With r²SCAN with HSE06 band edges, we obtain for Ti vacancy in CaSc2TiO6 (R3) (in the growth that favours it most) a defect formation energy with E$_{F}$ halfway between the VBM and CBM of 3.36 eV. With r²SCAN with HSE06 band edges, we obtain for Zn vacancy in AgZnPO4 (P21/c) (in the growth that favours it most) (remark: further charges may be stable) a defect formation energy with E$_{F}$ halfway between the VBM and CBM of 1.75 eV. With r²SCAN with HSE06 band edges, we obtain for the Ca vacancy ($\mathrm{V_{Ca}}$) in Ca$_{3}$HfZr$_{2}$N$_{6}$ (C2/m) (2a site at x = 0, y = 0, z = 0, growth conditions giving the lowest defect formation energy) (remark: further charges may be stable) a defect formation energy with E$_{F}$ halfway between the VBM and CBM of 2.77 eV. With r²SCAN with HSE06 band edges, we obtain for S on O's site in Y6SeO12 (R-3) (site 18f at 0.04 0.18 0.89, in equilibrium with the phases into which the crystal would decompose) (remark: further charges may be stable) a defect formation energy with E$_{F}$ halfway between the VBM and CBM of 7.97 eV. With r²SCAN with HSE06 band edges, we obtain for Er on Sn's site in chalcopyrite BeSnAs2 (in the growth that favours it most) a defect formation energy with E$_{F}$ halfway between the VBM and CBM of 1.76 eV. With r²SCAN with HSE06 band edges, we obtain for interstitial H in Ba2ScSbO6 (Fm-3m) (in the growth that favours it most) (remark: further charges may be stable) a defect formation energy with E$_{F}$ halfway between the VBM and CBM of 1.45 eV. With r²SCAN+rVV10 with HSE06 band edges, we obtain for N on the Se site ($\mathrm{N_{Se}}$) in Mg$_{2}$Al$_{2}$Se$_{5}$ (P$\bar{3}$m1) (2d (1/3, 2/3, z) with z = 0.4, growth limit where the defect's ΔH$_{f}$ is lowest) (remark: further charges may be stable) a defect formation energy with E$_{F}$ halfway between the VBM and CBM of 1.36 eV. With r²SCAN with HSE06 band edges, we obtain for F on the O site ($\mathrm{F_{O}}$) in ZrP$_{2}$O$_{7}$ (zirconium pyrophosphate) (Pnnm) (lattice site 8h, frac. coords 0.2 0.93 0.27, in the growth limit where the defect forms most readily) (remark: The perfect crystal gains by a distortion that a defect or a carrier set off in another calculation, so it is probably unstable at 0 K, and these numbers are for the undistorted form) a defect formation energy with E$_{F}$ halfway between the VBM and CBM of 0.36 eV.